Calculated properties

## Sn5PbCd2Se2Te6 (Fmmm)
DFT-PBEsol results
average distance between Sn and its 6 nearest neighbours: 3.078 Å

## Cs2AgGaCl6 (P-3m1)
hybrid DFT (HSE06) results
calculated E_gap: 3.8 eV

## aluminum thiophosphate (P222), F-for-S substitution (site 2 of 2), 1 in 16
HSE06@PBE results
calculated largest eigenvalue gap in the neighborhood of the Fermi level: 1.844 eV
calculated HOMO-LUMO gap: 1.558 eV
net spin magnetic moment per cell: 1 μB
largest local spin magnetic moment μ_spin: 0.201 μB

## ordered In0.5Ga0.5Sb(010) surface (Cm), 8.6 Å film
PET-OMat-S (machine-learned potential) results
surface energy per unit area: 0.2 J m-2

## LiGaSSe(100) surface (Pmn21), 3.9 Å film
HSE06@PBE results
EA: 3.3 eV

## Sc2InGaO6 (Cm), N-for-O substitution (next to 1 Ga), 1 in 18
DFT-PBEsol results
net spin magnetic moment per cell: 1 μB
largest local spin magnetic moment μ_spin: 0.551 μB

## Hf3ZrW2N6 (R3)
DFT-PBEsol results
volume: 11 Å^3/atom

## TiCoNi2Al2(11-20) surface (P3m1), 4.1 Å film
DFT-PBE results
mean NN distance: 2.398 Å
film thickness (nucleus to nucleus): 2.199 Å
shortest interatomic distance: 2.274 Å